{"formula": "o-HfO2", "sg": "Pca21", "case": "complex formed by N on the O site and Sr on the Hf site (N_O–Sr_Hf), charge 0, spin 1/2, on the O site with 3 Hf at a mean 2.10 Å, about C1 symmetry, nucleus: Hf with 6 O at 1.99 to 2.25 Å and 1 N at 2.16 Å, 2.16 Å from the atom with the most spin", "xc": "PBEsol on HSE06 geometries", "remark": "the electron may be partly the host's own; the isotropic part lacks core polarization", "¹⁷⁷Hf Fermi contact hyperfine interaction [MHz]": -12.4, "¹⁷⁷Hf anisotropic hyperfine parameter b (A∥ = a + 2b) [MHz]": -0.42}